Calculated properties

1. amorphous InGaZnO₄ (a-InGaZnO₄), O atom (bonded to 3 In and 1 Ga; 3.24 Å from the defect) at an O vacancy (charge 0; the missing O was bonded to 3 In and 1 Zn; nearest metals Zn at 1.6 Å, In at 1.6 Å, In at 2.3 Å, In at 2.5 Å and Ga at 3.6 Å): r2SCAN meta-GGA (remark: such values missed their lab check; a learned potential made the glass) ¹⁷O quadrupolar coupling constant C_Q 1.79 MHz, quadrupole asymmetry parameter η 0.80
2. amorphous In-Ga-Zn oxide (In:Ga:Zn = 1:3:2), O atom (bonded to 1 Ga and 2 Zn; 3.71 Å from the defect) at interstitial H (charge +1; as a hydroxyl; nearest metals Ga at 2.5 Å, In at 2.6 Å, Zn at 2.7 Å, Ga at 2.9 Å and Ga at 3.3 Å): LAK on r2SCAN geometries (remark: such values missed their lab check; a learned potential made the glass) ¹⁷O quadrupolar coupling constant C_Q 4.71 MHz
3. amorphous indium gallium zinc oxide with an atomic ratio of In:Ga:Zn = 3:1:1, O atom (bonded to 2 In and 2 Zn at 1.93 to 2.19 Å), undefected host, quenched structure no. 3: r2SCAN with semicore states (remark: such values missed their lab check; a learned potential made the glass) ¹⁷O quadrupolar coupling constant C_Q -2.39 MHz
4. amorphous gallium zinc oxide with an atomic Ga:Zn ratio of 2:1, O atom (bonded to 3 Ga; 2.90 Å from the defect) at interstitial H (charge -1; as H on metal; nearest metals Ga at 1.6 Å, Ga at 1.9 Å, Ga at 2.6 Å, Zn at 2.7 Å and Zn at 3.2 Å): HSE06 on r2SCAN geometries (remark: such values missed their lab check; a learned potential made the glass; usually not the lowest form at this charge) ¹⁷O quadrupolar coupling constant C_Q 3.77 MHz
5. amorphous indium gallium zinc oxide with an atomic ratio of In:Ga:Zn = 2:1:1, O atom (bonded to 2 In and 2 Zn; 3.26 Å from the defect) at interstitial H (charge +1; as a hydroxyl; nearest metals Zn at 2.3 Å, Ga at 2.4 Å, Zn at 2.9 Å, Zn at 3.0 Å and In at 3.0 Å): r2SCAN meta-GGA (remark: such values missed their lab check; a learned potential made the glass; the structure isn't a minimum in HSE06) ¹⁷O quadrupolar coupling constant C_Q -1.14 MHz, quadrupole asymmetry parameter η 0.55
6. amorphous In-Zn oxide (In:Zn = 5:1), O atom (bonded to 3 In at 2.08 to 2.13 Å), defect-free, quenched sample 2: HSE06 on r2SCAN geometries (remark: such values missed their lab check; a learned potential made the glass) ¹⁷O quadrupolar coupling constant C_Q 4.48 MHz
7. amorphous indium gallium oxide with an atomic In:Ga ratio of 1:5, O atom (bonded to 3 Ga; 3.41 Å from the defect) at interstitial H (charge -1; as H on metal; nearest metals Ga at 1.5 Å, Ga at 2.8 Å, Ga at 3.1 Å, Ga at 3.3 Å and In at 3.4 Å): HSE06 on r2SCAN geometries (remark: such values missed their lab check; a learned potential made the glass; usually not the lowest form at this charge) ¹⁷O quadrupolar coupling constant C_Q 3.77 MHz
8. amorphous indium gallium zinc oxide with an atomic ratio of In:Ga:Zn = 5:1:3, O atom (bonded to 4 In; 3.86 Å from the defect) at an O vacancy (charge +2; the missing O was bonded to 3 In and 1 Ga; nearest metals In at 2.3 Å, In at 2.3 Å, Ga at 2.5 Å, In at 2.6 Å and In at 3.4 Å): LAK on r2SCAN geometries (remark: such values missed their lab check; a learned potential made the glass) ¹⁷O quadrupolar coupling constant C_Q 2.69 MHz
9. amorphous Ga2O3, O atom (bonded to 3 Ga; 2.04 Å from the defect) at interstitial H (charge -1; as a hydroxyl; nearest metals Ga at 2.5 Å, Ga at 2.5 Å, Ga at 2.6 Å, Ga at 2.7 Å and Ga at 2.7 Å): r2SCAN meta-GGA (remark: such values missed their lab check; a learned potential made the glass; metals trap two of the electrons, and in HSE06 such forms are almost never as stable as charge +1; includes a lasting rearrangement of the glass) ¹⁷O quadrupolar coupling constant C_Q 5.45 MHz, quadrupole asymmetry parameter η 0.39
10. amorphous In-Ga-Zn oxide (In:Ga:Zn = 2:1:2), O atom (bonded to 1 In, 1 Ga and 2 Zn; 3.51 Å from the defect) at an O vacancy (charge +2; the missing O was bonded to 2 In and 1 Zn; nearest metals In at 2.1 Å, In at 2.4 Å, Zn at 2.7 Å, Ga at 3.1 Å and Zn at 3.4 Å): r2SCAN meta-GGA (remark: such values missed their lab check; a learned potential made the glass) ¹⁷O quadrupolar coupling constant C_Q -1.41 MHz, quadrupole asymmetry parameter η 0.21
11. amorphous indium gallium zinc oxide with an atomic ratio of In:Ga:Zn = 1:3:6, O atom (bonded to 1 In and 3 Zn; 3.40 Å from the defect) at interstitial H (charge -1; as a hydroxyl; nearest metals Zn at 2.5 Å, Zn at 2.6 Å, In at 2.7 Å, Ga at 3.0 Å and Zn at 3.0 Å): LAK on r2SCAN geometries (remark: such values missed their lab check; a learned potential made the glass; it may ionize in a larger cell; metals trap two of the electrons, and in HSE06 such forms are almost never as stable as charge +1; includes a lasting rearrangement of the glass) ¹⁷O quadrupolar coupling constant C_Q -2.49 MHz
12. amorphous indium zinc oxide with an atomic In:Zn ratio of 1:2, O atom (bonded to 2 In and 2 Zn; 2.83 Å from the defect) at interstitial H (charge +1; as a hydroxyl; nearest metals Zn at 2.5 Å, Zn at 2.6 Å, In at 2.6 Å, In at 2.6 Å and Zn at 2.8 Å): LAK on r2SCAN geometries (remark: such values missed their lab check; a learned potential made the glass) ¹⁷O quadrupolar coupling constant C_Q 1.46 MHz
13. amorphous gallium zinc oxide with an atomic Ga:Zn ratio of 1:2, O atom (bonded to 2 Ga and 1 Zn at 1.83 to 1.97 Å), undefected host, quenched structure no. 2: LAK on r2SCAN geometries (remark: such values missed their lab check; a learned potential made the glass) ¹⁷O quadrupolar coupling constant C_Q 3.64 MHz
14. amorphous indium gallium zinc oxide with an atomic ratio of In:Ga:Zn = 1:1:2, O atom (bonded to 2 In, 1 Ga and 1 Zn; to 2 In and 1 Ga without the defect; 3.43 Å from the defect) at an O vacancy (charge +2; the missing O was bonded to 3 In and 1 Zn; nearest metals In at 2.1 Å, In at 2.2 Å, Zn at 2.4 Å, In at 2.8 Å and Zn at 3.5 Å): LAK on r2SCAN geometries (remark: such values missed their lab check; a learned potential made the glass; includes a lasting rearrangement of the glass) ¹⁷O quadrupolar coupling constant C_Q 3.42 MHz
15. amorphous indium gallium zinc oxide with an atomic ratio of In:Ga:Zn = 4:1:1, O atom (bonded to 2 In and 1 Ga at 1.85 to 2.05 Å), undefected host, quenched structure no. 2: r2SCAN meta-GGA (remark: such values missed their lab check; a learned potential made the glass) ¹⁷O quadrupolar coupling constant C_Q 4.46 MHz, quadrupole asymmetry parameter η 0.13
16. amorphous indium gallium zinc oxide with an atomic ratio of In:Ga:Zn = 1:1:4, O atom (bonded to 2 Ga and 2 Zn; 3.24 Å from the defect) at an O vacancy (charge +2; the missing O was bonded to 1 In, 1 Ga and 2 Zn; nearest metals Ga at 2.0 Å, Zn at 2.1 Å, Zn at 2.6 Å, In at 2.7 Å and Zn at 3.2 Å): LAK on r2SCAN geometries (remark: such values missed their lab check; a learned potential made the glass; includes a lasting rearrangement of the glass) ¹⁷O quadrupolar coupling constant C_Q 2.75 MHz